Computed values

We ran DFT (r2SCAN) on an In atom (bonded to 6 O; 3.88 Å from the defect) at an O vacancy (charge +2; the missing O was bonded to 3 In; nearest metals In at 2.2 Å, In at 2.3 Å, In at 2.6 Å, Ga at 3.3 Å and Zn at 3.7 Å) in a-InGaZnO₄ at a low density of 4.75 g/cm³ (remark: such values missed their lab check, which had only other elements; a learned potential made the glass; includes a lasting rearrangement of the glass) and found that its quadrupole coupling C_Q of ¹¹⁵In is -227 MHz and its field-gradient asymmetry η is 0.53.